First-principles data

When a complex of a H interstitial defect and Zn at a substitutional site in elemental silicon-I (charge 0, spin 1/2, about C1 symmetry, nucleus: Si with 4 Si at 2.36 to 2.37 Å, 3.76 Å from the atom with the most spin) is calculated with hybrid DFT (HSE06) (remark: probably depends on the cell's size; the isotropic part lacks core polarization), the isotropic HFCC of ²⁹Si is -9.74 MHz and the axial spin-dipolar term b of the ²⁹Si A-tensor (A∥ = a_iso + 2b) is -4.60 MHz. We ran DD-PBE0 on the N2 interstitial in amorphous In-Zn oxide with a cation ratio of In:Zn = 2:1 (E_F at the conduction band minimum, N2 gas reservoir, average for sites adjoining voids) (remark: a learned potential made the glass; not checked against measurements; without dispersion) and found that its formation energy of the defect in the 0 charge state is 1.51 eV. We ran optB88-vdW//rev-vdW-DF2 on the reaction Ir(EtCp)* + O* → Ir* + cyclo[C(CH2CH3)(O)CHCHCHCH]* on Ir(211) (remark: this method puts whole depositions too far uphill) and found that its reaction energy with each species adsorbed separately is 0.97 eV. We ran scalar-relativistic Hartree-Fock on an isolated neutral Si–Cu atom pair (lowest state found, referenced to the free atoms) (remark: not checked against measurements) and found that its energy relative to the separated atoms at R = 0.2 Å is 7745.1 eV, its energy relative to the separated atoms at R = 0.25 Å is 4891.0 eV, its energy relative to the separated atoms at R = 0.3 Å is 3192.7 eV, its energy relative to the separated atoms at R = 0.35 Å is 2165.1 eV, its energy relative to the separated atoms at R = 0.4 Å is 1506.4 eV and its energy relative to the separated atoms at R = 0.45 Å is 1076.1 eV. We ran harmonic transition-state theory on RPBE//rev-vdW-DF2 on the reaction Ti(CH3CH(CH2)CH3)(CH3)Cl2* → Ti(CH3C(CH2)CH3)(CH3)Cl2* + H* on Al-terminated γ-TiAl(110) (remark: further bonds break past the saddle) and found that its log₁₀ of the forward rate constant k_f (s⁻¹) at 200 °C is 4.7, its log₁₀ of the forward rate constant k_f (s⁻¹) at 300 °C is 6.2, its log₁₀ of the forward rate constant k_f (s⁻¹) at 400 °C is 7.2 and its 300 °C reverse rate constant per site at unit coverages, log10(k/s⁻¹) is 9.2. We ran DFT (r2SCAN) on an In atom (neighbours O at 2.07, 2.10, 2.16, 2.21, 2.41 and 2.47 Å; nearest metal Ga at 2.88 Å; 4.02 Å from the defect) at an O vacancy (charge +1; the missing O was bonded to 1 In and 2 Ga; nearest metals Ga at 1.7 Å, In at 2.1 Å, Ga at 2.5 Å, In at 3.1 Å and Ga at 3.6 Å) in In-Ga-O in the amorphous phase (In:Ga at. ratio 1:2) (remark: a learned potential made the glass; this form is never the stable one in HSE06) and found that its spin-up minus spin-down s-electron count in the atomic PAW sphere is 0.004 electrons, its α minus β p-electron population in the atom's PAW sphere is 0.001 electrons and its net spin of d character in the atom's projector augmented-wave sphere is 0.000 electrons. When the gas-phase ion-pair dissociation e⁻ + MoFCl5 → MoFCl4⁺ + Cl⁻ + e⁻ is calculated with r²SCAN-D4//ωB97X-D3(BJ) (remark: not checked against measurements), the thermodynamic threshold energy at 0 K is 7.18 eV. We ran ωB97M-V//r²SCAN+rVV10 on O on the clean (001) surface of monoclinic WO3 (adsorbate surface density 0.92 × 10¹⁸ m⁻²) (remark: not checked against measurements) and found that its energy of adsorption, negative when adsorption is favorable is -1.58 eV and its adsorption energy referenced to half a gas-phase O2 molecule is 1.09 eV. When oxygen vacancy near the a-HfO2/a-InGa3Zn2O8 interface (at a depth of 4.1 Å in amorphous InGa3Zn2O8 from interface 1, with 1 Ga and 2 In nearest neighbors, E_F = E_VBM of a-InGa3Zn2O8, relative to molecular O2) is calculated with DFT (r2SCAN) (remark: one site in one model; a nearby site is lower; a lower structure may be missing; not checked against measurements), the formation energy, charge state +2 is 0.12 eV. When an O atom (bonded to 1 In, 1 Ga and 2 Zn; 3.17 Å from the defect) at interstitial H (charge +1; as a hydroxyl; nearest metals Zn at 2.2 Å, Ga at 2.5 Å, In at 2.7 Å, In at 2.7 Å and In at 2.7 Å) in amorphous indium gallium zinc oxide with an atomic ratio of In:Ga:Zn = 5:1:3 is calculated with DFT (r2SCAN) (remark: such values missed their lab check; a learned potential made the glass; the structure isn't a minimum in HSE06), the ¹⁷O quadrupolar coupling constant C_Q is 3.11 MHz and the electric-field-gradient (EFG) asymmetry η is 0.56. When the reaction Si-H + H2O → Si-OH + H2 of one molecule with one Si-H bond in hydrogenated amorphous SiCN with 21 atomic percent hydrogen (simulated as Si46N32C26H28) (at one 1.49 Å bond picked for a low transition state and for a low product, with the attacked Si bonded to 1 H and 3 N, and the leaving H to 1 Si, before the molecule comes) is calculated with r²SCAN+rVV10 (remark: the glass is a bond-switching model), the attacked-Si Bader charge is 2.97 e and the net atomic charge of the leaving H from Bader analysis is -0.67 e. We ran rev-vdW-DF2 on the decomposition of surface-bound MoOF2 to surface-bound MoF2 and oxygen adatom on Mo(111) (remark: this method missed its lab check) and found that its reaction barrier measured from the adsorbed reactant is 0.78 eV. We ran r²SCAN+rVV10//rev-vdW-DF2 on the reaction Rh(acac)3* → Rh(acac)2* + acac* on Rh(111) precovered with 3.8 NH per nm² (1.57 nm² cell, acac: acetylacetonate) (remark: the same calculation in rev-vdW-DF2 missed its lab check on clean surfaces' barriers; the energy of spin polarization is rev-vdW-DF2's; any barrier to entering the layer is left out; only an estimate, as no saddle converged; the slab's lower magnetic state isn't used) and found that its E_TS − E(gas-phase reactant) is -0.77 eV. When the reaction O-H* + SiMe3(OMe) → O-SiMe3* + MeOH (SiMe3(OMe) = methoxytrimethylsilane) on a-SiO2 with an OH site density of 4.1 sites/nm² (1.45 nm² supercell) is calculated with r²SCAN+rVV10 (remark: one patch of a glass that a learned potential made; the slab has a lower form), the Si-O distance of the bond formed in the reaction, in the product geometry is 1.68 Å. We ran r²SCAN+rVV10 on Ga(tBu)3 adsorbed on hydroxylated α-Al2O3(0001), with 15.3 bridging OH per nm² (associative (non-dissociative) adsorption at 0.73 nm⁻²) and found that its shortest non-bonded adsorbate H to surface O distance is 2.23 Å and its maximum adsorption-induced Ga–C bond length change is 0.014 Å. When the Σ17 (410)[001] symmetric tilt grain boundary in CsCl-type RhAl is calculated with RPBE (remark: not checked against measurements), the σ_GB (grain boundary energy) is 1.311 J m⁻².